{"compound": "Ni(tmeda)(CH3)Cl adsorbed on Ni(111)", "system": "tmeda: tetramethylethylenediamine", "method": "rev-vdW-DF2", "remark": "this method missed its lab check", "formation energy relative to Ni(s), CH₄(g), NH₃(g), HCl(g) and H₂(g) [eV]": 4.34}
{"compound": "GeH₄ adsorbed on hydroxylated monoclinic ZrO₂(-111) with 4.5 × 10¹⁴ bridging OH per cm²", "system": "0.75 intact molecules per nm²", "method": "ωB97M-V//r2SCAN+rVV10", "remark": "not checked against measurements", "adsorption energy (negative if bound) [eV]": -0.45}
{"compound": "gas-phase dissociative electron attachment e⁻ + Mo(NtBu)Cl2 → Mo(NtBu)Cl + Cl⁻", "method": "PBE0-D3(BJ)//ωB97X-D3(BJ)", "remark": "not checked against measurements", "thermodynamic threshold energy at 0 K [eV]": 0.67}
{"compound": "aqueous In-N scission with H₃PO₄ as the etching species (In(OH)₂(H₂O)-NHIn(OH)₂(H₂O) cluster for InN)", "system": "3 addl. explicit H2O, 1 M etchant, alt. path (not lowest found), ligand association at the metal first", "method": "ωB97M-V/SMD//B3LYP-D4", "remark": "this method missed its lab check; the metal has fewer neighbors than in many solids, so may react far more easily than its film; the metal may hold too few waters; ωB97M-V's barriers on metals are below measured ones; forms with a further bridge, which can be much lower, were left out", "Gibbs energy of activation at 25 °C taken as the largest increase from the reactants or any preceding minimum [kJ/mol]": 84.7}
{"compound": "(La, Al) co-substituted perovskite SrTiO₃ (1 La on Sr sites and 1 Al on Ti sites per 4 formula units)", "system": "lowest arrangement found, (001) film clamped to the lattice of LaNiO3, space group P2, pseudocubic axes a ≤ b", "method": "PBEsol on r2SCAN+rVV10 geometries", "remark": "not checked against measurements; for one orientation of the dopants", "a-axis Born effective charge averaged over the Ti atoms [e]": 6.40, "mean Born charge of titanium in the b direction [e]": 6.71, "avg. Ti Born effective charge (BEC, cc component) [e]": 6.22, "a-axis Born effective charge averaged over the Al atoms [e]": 3.91, "mean Born charge of aluminum in the b direction [e]": 3.84, "avg. Al Born effective charge (BEC, cc component) [e]": 3.95}
{"compound": "one adsorbed W atom on the bare (100) surface of MgO", "method": "transition-state theory on r2SCAN+rVV10", "remark": "this method missed its lab check on barriers; assumes that the spin changes freely along the path", "hop frequency per pathway in the easiest direction at 25 °C [s⁻¹]": 1.5, "hop frequency per pathway in the easiest direction at 100 °C [s⁻¹]": 470, "hop frequency per pathway in the easiest direction at 250 °C [s⁻¹]": 340000, "hop frequency per pathway in the easiest direction at 400 °C [s⁻¹]": 1.3e+07}
{"compound": "bare W(110) slab", "system": "reaction Si2Cl6 → Si2Cl3* + Cl* + Cl* + Cl* (in which further bonds part too), A = 1.13 nm² per cell", "method": "optB88-vdW//r2SCAN+rVV10", "remark": "r2SCAN+rVV10 missed its lab check on barriers", "ΔETS (vs. separated reactants) [eV]": -0.57}
{"compound": "SiMe3(NEt2) adsorbed on amorphous SiO2 with 4.1 F per nm²", "system": "0.69 intact molecules per nm²", "method": "RPBE-D3//r2SCAN+rVV10", "remark": "not checked against measurements; one small patch, and a learned potential made the glass; the surface is metastable, as it has a lower form", "adsorption energy (negative if bound) [eV]": -0.63}